Simulation summary

## gas-phase dissociative ionization e⁻ + BH(NEt2) → BH⁺ + NEt2 + 2 e⁻
ωB97M-V//ωB97X-D3(BJ) results
remark: not checked against measurements
thermochemical threshold energy at 0 K: 14.26 eV

## amorphous InGaZnO4, O atom (bonded to 2 In, 1 Ga and 1 Zn; 3.47 Å from the defect) at an O vacancy (charge +2; the missing O was bonded to 1 In and 3 Zn; nearest metals Zn at 2.0 Å, Zn at 2.1 Å, In at 2.3 Å, Zn at 2.6 Å and In at 3.2 Å)
r2SCAN results
remark: such values missed their lab check; a learned potential made the glass
quadrupole coupling C_Q of ¹⁷O: -1.51 MHz
field-gradient asymmetry η: 0.60

## amorphous oxide of In and Ga in the atomic ratio 2:1, metal atom (of those within 4 Å) whose 1s level changes most at interstitial H (charge +1)
LAK on r²SCAN geometries results
remark: such values missed their lab check, which had only other elements; a learned potential made the glass; some sites include a lasting rearrangement of the glass
size of the quadrupole coupling C_Q of ¹¹⁵In (mean over 6 sites where that is In): 237 MHz
size of the quadrupole coupling C_Q of ¹¹⁵In (lowest of 6 sites where that is In): 141 MHz
size of the quadrupole coupling C_Q of ¹¹⁵In (highest of 6 sites where that is In): 356 MHz
scatter (1σ) of the size of the quadrupole coupling C_Q of ¹¹⁵In (over 6 sites where that is In): 88 MHz

## gas-phase EI fragmentation PO2Cl + e⁻ → [PO2]⁺ + Cl + 2e⁻
CCSD(T)//ωB97X-D3(BJ) results
remark: not checked against measurements
thermochemical threshold energy at 0 K: 14.12 eV

## decomposition of adsorbed HF to F and H adatoms over Ru/Si-terminated RuSi(110) (CsCl prototype)
rev-vdW-DF2 results
remark: this method missed its lab check
activation barrier from the adsorbed reactant: 0.57 eV
energy of the transition state relative to the gas-phase reactant: 0.39 eV

## the aqueous reaction H3PO4 + Zr(OH)3(NH2) → NH3 + Zr(OH)3(OP(O)(OH)2), undissociated molecules at 1 mol/L in pure water, no explicit solvent
LC-ωPBE-D3(BJ)/SMD//B3LYP-D4 results
remark: checked against only a few measurements
Gibbs energy of reaction at 25 °C: -91.5 kJ/mol

## (0001) surface of rhenium carrying 8.6 F per nm² on the terrace, etch step *ReO3 + *F → ReO3F(g) (the Re is an adatom, and takes F from the terrace), 1.05 nm² cell
r²SCAN+rVV10 results
remark: not checked against measurements; a higher saddle may lie on the way; other bonds change too
activation barrier: 0.98 eV
reverse barrier (from the adsorbed products): 0.95 eV
overall barrier (largest rise from any state to a later one, desorption included): 3.05 eV

## the gas-phase reaction Hf(NEtMe)4 + H2S → Hf(NEtMe)3(SH) + HNEtMe
r²SCAN-D4//PBE0-D3(BJ) results
remark: not checked against measurements; the barrier from the reactants' complex may be much higher
activation enthalpy at 298 K (one step, from separated reactants): -9.9 kJ/mol